Computed values

crystal & space group & theory & remark & result \\
\hline
HfTiWSn & P4mm, tetragonal & PET-OMat-S (machine-learned potential) & - & elastic modulus C$_{44}$ 67.59 GPa; Hill-averaged Poisson ratio 0.330; speed of sound (longitudinal, polycrystalline) 4.196 km s⁻¹; aggregate shear-wave velocity V$_S$ 2.115 km s⁻¹; Debye temperature derived from elastic moduli 265.7 K \\
MnSnAl & P4$_2$/mmc, tetragonal & SevenNet-l3i5 (machine-learned potential) & - & elastic modulus C$_{44}$ 33.02 GPa; Hill-averaged Poisson ratio 0.300; speed of sound (longitudinal, polycrystalline) 4.556 km s⁻¹; aggregate shear-wave velocity V$_S$ 2.435 km s⁻¹; Debye temperature derived from elastic moduli 306.8 K \\
CaYSe$_2$ & P4/mmm, tetragonal & MACE-MPA-0 (machine-learned potential) & - & elastic modulus C$_{44}$ 28.54 GPa; Hill-averaged Poisson ratio 0.240; speed of sound (longitudinal, polycrystalline) 4.877 km s⁻¹; aggregate shear-wave velocity V$_S$ 2.851 km s⁻¹; Debye temperature derived from elastic moduli 322.3 K \\
LuGaB$_2$O$_6$ & R$\bar{3}$, rhombohedral & PET-OMAD-S (machine-learned potential) & - & elastic modulus C$_{44}$ 61.67 GPa; Hill-averaged Poisson ratio 0.299; speed of sound (longitudinal, polycrystalline) 6.313 km s⁻¹; aggregate shear-wave velocity V$_S$ 3.383 km s⁻¹; Debye temperature derived from elastic moduli 521.8 K \\
Zn8PdPt & P4/m & MACE-MPA-0 (machine-learned potential) & - & elastic modulus C$_{44}$ 47.91 GPa; Hill-averaged Poisson ratio 0.342; speed of sound (longitudinal, polycrystalline) 3.934 km s⁻¹; aggregate shear-wave velocity V$_S$ 1.926 km s⁻¹; Debye temperature derived from elastic moduli 264.6 K \\
Zr$_4$InN$_2$S & P$\bar{6}$m2, hexagonal & SevenNet-0 (machine-learned potential) & - & elastic modulus C$_{44}$ 55.12 GPa; Hill-averaged Poisson ratio 0.344; speed of sound (longitudinal, polycrystalline) 5.505 km s⁻¹; aggregate shear-wave velocity V$_S$ 2.682 km s⁻¹; Debye temperature derived from elastic moduli 353.1 K \\
In$_3$NAsSb & P3m1, trigonal & MACE-MPA-0 (machine-learned potential) & - & elastic modulus C$_{44}$ 13.32 GPa; Hill-averaged Poisson ratio 0.377; Vickers hardness (empirical model) 2.146 GPa; speed of sound (longitudinal, polycrystalline) 3.530 km s⁻¹; aggregate shear-wave velocity V$_S$ 1.570 km s⁻¹; Debye temperature derived from elastic moduli 176.6 K \\
CrNi4 & I4/m & MEAM (force field) & - & elastic modulus C$_{44}$ 117.5 GPa; highest zone-center phonon frequency of the computed cell 291.6 cm⁻¹; Hill-averaged Poisson ratio 0.314; speed of sound (longitudinal, polycrystalline) 5.837 km s⁻¹; aggregate shear-wave velocity V$_S$ 3.041 km s⁻¹; Debye temperature derived from elastic moduli 454.4 K \\
BaAuZn2Si & I4mm & PET-OMat-S (machine-learned potential) & - & elastic modulus C$_{44}$ 31.84 GPa; Hill-averaged Poisson ratio 0.309; speed of sound (longitudinal, polycrystalline) 3.507 km s⁻¹; aggregate shear-wave velocity V$_S$ 1.843 km s⁻¹; Debye temperature derived from elastic moduli 218.7 K \\
Ti$_2$IrNi$_3$ & R$\bar{3}$m, rhombohedral & PET-OMat-S (machine-learned potential) & - & elastic modulus C$_{44}$ 97.72 GPa; Hill-averaged Poisson ratio 0.299; speed of sound (longitudinal, polycrystalline) 5.871 km s⁻¹; aggregate shear-wave velocity V$_S$ 3.142 km s⁻¹; Debye temperature derived from elastic moduli 440.9 K \\
CsLiTeCl$_6$ & P312, trigonal & PET-MAD-S 1.6 (machine-learned potential) & - & elastic modulus C$_{44}$ 9.49 GPa; Hill-averaged Poisson ratio 0.275; speed of sound (longitudinal, polycrystalline) 3.146 km s⁻¹; aggregate shear-wave velocity V$_S$ 1.753 km s⁻¹; Debye temperature derived from elastic moduli 180.6 K \\
Cs$_2$MgGeTe$_4$ & I$\bar{4}$2m, tetragonal & PET-OMAD-S (machine-learned potential) & - & elastic modulus C$_{44}$ 8.36 GPa; Hill-averaged Poisson ratio 0.277; speed of sound (longitudinal, polycrystalline) 2.451 km s⁻¹; aggregate shear-wave velocity V$_S$ 1.361 km s⁻¹; Debye temperature derived from elastic moduli 136.0 K \\
Al$_2$Se$_5$ & I4/m, tetragonal & PET-OMAD-S (machine-learned potential) & - & elastic modulus C$_{44}$ 23.17 GPa; Hill-averaged Poisson ratio 0.126; speed of sound (longitudinal, polycrystalline) 3.580 km s⁻¹; aggregate shear-wave velocity V$_S$ 2.342 km s⁻¹; Debye temperature derived from elastic moduli 266.7 K \\
CaYZn & I4mm, tetragonal & SevenNet-l3i5 (machine-learned potential) & - & elastic modulus C$_{44}$ 15.70 GPa; Hill-averaged Poisson ratio 0.281; speed of sound (longitudinal, polycrystalline) 3.664 km s⁻¹; aggregate shear-wave velocity V$_S$ 2.022 km s⁻¹; Debye temperature derived from elastic moduli 220.0 K \\
HfV$_2$In$_4$ & I4/mmm, tetragonal & PET-OMAD-S (machine-learned potential) & doubtful: the cell is unstable against strain in DFT & elastic modulus C$_{44}$ 49.97 GPa; Hill-averaged Poisson ratio 0.318 \\
In$_3$B$_2$AsSb$_4$ & R3m, rhombohedral & PET-OMAD-S (machine-learned potential) & doubtful: the cell isn't fully relaxed & elastic modulus C$_{44}$ 2.36 GPa; Hill-averaged Poisson ratio 0.416; Vickers hardness (empirical model) 1.488 GPa; speed of sound (longitudinal, polycrystalline) 3.406 km s⁻¹; aggregate shear-wave velocity V$_S$ 1.290 km s⁻¹; Debye temperature derived from elastic moduli 147.0 K \\
AlLaAg$_2$ & R$\bar{3}$m, rhombohedral & PET-OMAD-S (machine-learned potential) & - & elastic modulus C$_{44}$ 23.21 GPa; Hill-averaged Poisson ratio 0.332; speed of sound (longitudinal, polycrystalline) 3.720 km s⁻¹; aggregate shear-wave velocity V$_S$ 1.867 km s⁻¹; Debye temperature derived from elastic moduli 221.9 K \\
Ag2PtPd & P4/mmm & MACE-MPA-0 (machine-learned potential) & - & elastic modulus C$_{44}$ 55.45 GPa; Hill-averaged Poisson ratio 0.348; speed of sound (longitudinal, polycrystalline) 3.696 km s⁻¹; aggregate shear-wave velocity V$_S$ 1.785 km s⁻¹; Debye temperature derived from elastic moduli 234.0 K \\
Sr$_3$V$_2$O$_6$ & I4/mmm, tetragonal & PET-OMat-S (machine-learned potential) & - & elastic modulus C$_{44}$ 41.92 GPa; Hill-averaged Poisson ratio 0.354; speed of sound (longitudinal, polycrystalline) 5.618 km s⁻¹; aggregate shear-wave velocity V$_S$ 2.671 km s⁻¹; Debye temperature derived from elastic moduli 366.3 K \\
In$_4$GaAs$_5$ & I$\bar{4}$, tetragonal & PET-OMat-S (machine-learned potential) & - & elastic modulus C$_{44}$ 35.60 GPa; Hill-averaged Poisson ratio 0.272; Vickers hardness (empirical model) 4.087 GPa; speed of sound (longitudinal, polycrystalline) 4.042 km s⁻¹; aggregate shear-wave velocity V$_S$ 2.263 km s⁻¹; Debye temperature derived from elastic moduli 245.8 K \\
SrLu$_2$S$_2$H$_4$ & I4/mmm, tetragonal & SevenNet-0 (machine-learned potential) & - & elastic modulus C$_{44}$ 41.71 GPa; Hill-averaged Poisson ratio 0.293; speed of sound (longitudinal, polycrystalline) 4.663 km s⁻¹; aggregate shear-wave velocity V$_S$ 2.521 km s⁻¹; Debye temperature derived from elastic moduli 343.5 K \\
NbCu$_2$ & P6/mmm, hexagonal & MACE-MPA-0 (machine-learned potential) & - & elastic modulus C$_{44}$ 35.48 GPa; Hill-averaged Poisson ratio 0.351; speed of sound (longitudinal, polycrystalline) 5.474 km s⁻¹; aggregate shear-wave velocity V$_S$ 2.622 km s⁻¹; Debye temperature derived from elastic moduli 364.3 K \\
tetragonal zircon BiVO4 & I41/amd & GGA-PBEsol & - & elastic modulus C$_{44}$ 35.39 GPa; Hill-averaged Poisson ratio 0.362; speed of sound (longitudinal, polycrystalline) 5.226 km s⁻¹; aggregate shear-wave velocity V$_S$ 2.430 km s⁻¹; Debye temperature derived from elastic moduli 336.1 K \\
RbZnSbCl$_6$ & P312, trigonal & PET-OMAD-S+D3(BJ) (machine-learned potential) & - & elastic modulus C$_{44}$ 9.28 GPa; Hill-averaged Poisson ratio 0.381; speed of sound (longitudinal, polycrystalline) 2.767 km s⁻¹; aggregate shear-wave velocity V$_S$ 1.216 km s⁻¹; Debye temperature derived from elastic moduli 133.3 K \\
Hf$_2$Sn & I4/mcm, tetragonal & PET-OMat-S (machine-learned potential) & - & elastic modulus C$_{44}$ 62.61 GPa; Hill-averaged Poisson ratio 0.281; speed of sound (longitudinal, polycrystalline) 3.954 km s⁻¹; aggregate shear-wave velocity V$_S$ 2.182 km s⁻¹; Debye temperature derived from elastic moduli 256.8 K \\
MnCoF$_6$ & R$\bar{3}$, rhombohedral & GGA-PBEsol & not the ground state & elastic modulus C$_{44}$ 50.88 GPa; highest spin moment of any atom 2.571 μ_B; Hill-averaged Poisson ratio 0.078; speed of sound (longitudinal, polycrystalline) 4.406 km s⁻¹; aggregate shear-wave velocity V$_S$ 2.981 km s⁻¹; Debye temperature derived from elastic moduli 422.1 K \\
ZrAuIn & P63/mmc & PET-OMAD-S (machine-learned potential) & - & elastic modulus C$_{44}$ 19.70 GPa; Hill-averaged Poisson ratio 0.388; speed of sound (longitudinal, polycrystalline) 3.717 km s⁻¹; aggregate shear-wave velocity V$_S$ 1.590 km s⁻¹; Debye temperature derived from elastic moduli 197.5 K \\
CaYSb & P4/nmm, tetragonal & PET-OMat-S (machine-learned potential) & - & elastic modulus C$_{44}$ 27.01 GPa; Hill-averaged Poisson ratio 0.248; speed of sound (longitudinal, polycrystalline) 4.172 km s⁻¹; aggregate shear-wave velocity V$_S$ 2.414 km s⁻¹; Debye temperature derived from elastic moduli 255.5 K \\
HfNiCuIn & F$\bar{4}$3m, cubic & HSE06 & - & elastic modulus C$_{44}$ 87.24 GPa; Hill-averaged Poisson ratio 0.310; speed of sound (longitudinal, polycrystalline) 4.513 km s⁻¹; aggregate shear-wave velocity V$_S$ 2.370 km s⁻¹; Debye temperature derived from elastic moduli 315.3 K \\
Hg$_2$Zn$_2$S$_3$Se & R3m, rhombohedral & PET-OMAD-S (machine-learned potential) & - & elastic modulus C$_{44}$ 18.71 GPa; Hill-averaged Poisson ratio 0.347; speed of sound (longitudinal, polycrystalline) 3.760 km s⁻¹; aggregate shear-wave velocity V$_S$ 1.819 km s⁻¹; Debye temperature derived from elastic moduli 214.2 K \\
In$_5$P$_2$As$_3$ & I$\bar{4}$m2, tetragonal & GGA-PBEsol & - & elastic modulus C$_{44}$ 37.38 GPa; Hill-averaged Poisson ratio 0.295; Vickers hardness (empirical model) 4.260 GPa; speed of sound (longitudinal, polycrystalline) 4.288 km s⁻¹; aggregate shear-wave velocity V$_S$ 2.312 km s⁻¹; Debye temperature derived from elastic moduli 255.9 K \\
ZnLaAg$_2$ & R$\bar{3}$m, rhombohedral & PET-OMAD-S (machine-learned potential) & - & elastic modulus C$_{44}$ 18.63 GPa; Hill-averaged Poisson ratio 0.363; speed of sound (longitudinal, polycrystalline) 3.356 km s⁻¹; aggregate shear-wave velocity V$_S$ 1.554 km s⁻¹; Debye temperature derived from elastic moduli 185.7 K \\